First-principles data

Formula & Symmetry & Theory & Cell volume per atom [Å^3/atom] \\
\hline
IrK$_{2}$O$_{12}$Ta$_{3}$ & No. 166 & r²SCAN & 15.5 \\
C$_{30}$H$_{37}$NO$_{6}$ & No. 1 & r2SCAN+rVV10 & 8.1 \\
ScRh3In2 & P-3m1 & r²SCAN & 16.4 \\
CO$_{5}$Sc$_{6}$ & No. 12 & r²SCAN & 11.3 \\